DFT results

When randomly distributed C interstitials in CoSi (P213, No. 198) (3.1 defects per 100 lattice sites, initialized ferromagnetically, no phonons, orientationally averaged, Mott two-current model without spin mixing) is calculated with PBEsol + Kubo-Greenwood (remark: not checked against measurements; spin mixing could raise it; unreliable and perhaps mostly an artifact, as the method gives even the perfect crystal a sizable resistivity; the host has few or slow carriers, so it may be off severalfold; the interstitials may not be on their most stable site; another site could change it twofold or more), the ρ0 is 399 μΩ-cm and the residual resistivity per unit defect concentration is 130 μΩ cm per % of sites.
We ran LDA + Kubo-Greenwood on PBEsol geometries on platinum atoms randomly occupying titanium lattice sites in TiSi2 (Fddd, No. 70) (concentration 36% on the titanium sublattice, 11.9 per 100 sites overall, frozen ions, orientationally averaged) (remark: many defects may have changed form on relaxing; a cell changed shape, which a film might not allow) and found that its ρ0 is 218 μΩ-cm and its residual resistivity per unit defect concentration is 18 μΩ cm per % of sites.